Formula  Symmetry  System  Method  Remark  Depth of the highest filled level below the vacuum level (of the face with S) [eV]
cubic silicon  Fd-3m, cubic  brittle cleavage along a (111) sheet of S solutes occupying Si lattice sites, 1.95 S per nm² or 1 per 4 primitive cells of the plane, neutral cell, cut between atomic planes 2.36 Å apart, with S on the relaxed surface after cleaving  r²SCAN  may depend on the slab's thickness; may be a surface state  5.43